Calculated properties

Calculations on monoclinic Ag3 Ga8 In1 Se14 [Cm, monoclinic] with r2SCAN+rVV10 yield a m*<sub>h</sub> (∥ [10−1]) of 0.45 m_0, an effective hole mass 17° away from the [101] direction of 5.3 m_0 and a hole effective mass along b of 5.9 m_0.
Calculations on BiClF2 [Cmcm] with r2SCAN+rVV10 yield a hole effective mass along b of 0.73 m_0, a c-axis hole effective mass of 2.3 m_0 and a hole effective mass along a of 6.3 m_0.
Calculations on monoclinic Ag1 Mn6 O24 P7 [P2<sub>1</sub>/m, monoclinic] with r2SCAN+U yield a hole effective mass at 5 degrees from the direction perpendicular to the ab plane of 1.5 m_0 and a hole band mass in a direction inclined at 5° to [100] of 5.7 m_0.
Calculations on monoclinic I4 Pb1 Sn1 [C2/m, monoclinic] with r2SCAN+rVV10 yield a hole band mass in a direction inclined at 14° to [100] of 0.87 m_0, a hole effective mass along b of 1.2 m_0 and a hole effective mass at 14 degrees from the direction perpendicular to the ab plane of 1.8 m_0.